DFT results

* α-In2Se3-type monolayer of Al2Se2Te (Se-Al-Se-Al-Te from the bottom), polar phase with the 4-coordinated metal on the bottom, coherent switching at fixed cell from the state with the 4-fold metal below and 6-fold above, s: path length over all atoms: r2SCAN+rVV10 (remark: not checked against measurements) height of the central anion above the average metal height at s = 2.5 Å -0.03 Å, height of the central anion above the average metal height at s = 2.92 Å -0.16 Å, height of the central anion above the average metal height at s = 3.24 Å -0.22 Å, height of the central anion above the average metal height at s = 3.61 Å -0.28 Å, height of the central anion above the average metal height at s = 3.96 Å -0.33 Å, height of the central anion above the average metal height at s = 4.31 Å -0.36 Å
* reactant complex of the gas-phase abstraction MoHCp(CO)3 + Cl → MoCp(CO)3 + HCl, doublet state: ωB97X-D3(BJ) Mo-H bond length (bond that breaks during the reaction) 1.70 Å, MBO(Mo–H) for the bond broken during the reaction 0.73, distance between the Cl and H atoms that become bonded in the reaction 2.89 Å, MBO of the Cl–H bond that forms in the reaction 0.00
* gas-phase dissociation Nb(NMe2)3⁺ → Nb(NMe2)2 + NMe2⁺ (rearranged): ωB97M-V//ωB97X-D3(BJ) (remark: not checked against measurements) dissociation energy (T = 0 K) 4.03 eV
* β-Si3N4(0001) functionalized with NH2 at 6.0/nm² and NH at 6.0/nm², band of the Si-N stretch of NH2 bonded to Si (mixed with the motion of the slab's own bonds; 3 modes per cell) at the reacting site after the step N-H* + Hf(MeCp)2Me(OMe) → N-Hf(MeCp)2(OMe)* + CH4, 1.5 nm² per periodic cell: rev-vdW-DF2 (remark: not checked against measurements; the product may have lower forms) surface-normal component of the infrared intensity per cell 2.2 km/mol
* cubic Ta (space group Im-3m), hydrogen interstitial at an edge dislocation with Burgers vector b = 1/2⟨111⟩, dislocation with b = 1/2⟨111⟩ lying along ⟨112⟩ in the (110) slip plane, defect–image distance 8.0 Å along the line: GGA-PBEsol distance between H and its closest neighboring atom in the bulk 1.90 Å, Löwdin charge of H in the bulk -0.10 e
* a-InGaZnO (In:Ga:Zn = 3:2:1), O atom (bonded to 2 In and 1 Ga; 2.89 Å from the defect) at an O vacancy holding one H (charge -1; as H on metal; the missing O was bonded to 2 In and 1 Ga; nearest metals Ga at 1.9 Å, In at 2.3 Å, In at 2.3 Å, In at 3.3 Å and In at 3.5 Å): HSE06 on r2SCAN geometries (remark: such values missed their lab check; a learned potential made the glass; it may ionize in a larger cell; metals trap two of the electrons, and in HSE06 such forms are almost never as stable as charge +1) NQCC C_Q for ¹⁷O 5.23 MHz
* gallium zinc oxide (amorphous, 5 Ga per 1 Zn), Ga atom (bonded to 5 O; 3.92 Å from the defect) at an O vacancy (charge +2; the missing O was bonded to 2 Ga and 1 Zn; nearest metals Ga at 2.1 Å, Ga at 2.5 Å, Zn at 2.6 Å, Ga at 2.9 Å and Ga at 3.3 Å): r²SCAN (remark: such values missed their lab check; a learned potential made the glass; includes a lasting rearrangement of the glass; the sign means little, as η is near 1) C_Q(⁷¹Ga) 7.9 MHz, ηQ 0.95
* Si2CN4 (space group Aea2), interstitial W: r²SCAN (remark: the spin is unsure; a lower state may be missing) unpaired-spin count for q = +3 1, unpaired-spin count for q = +2 0.0, unpaired-spin count for q = +1 1, unpaired-spin count for q = 0 0.0, unpaired-spin count for q = -1 1, unpaired-spin count for q = -3 1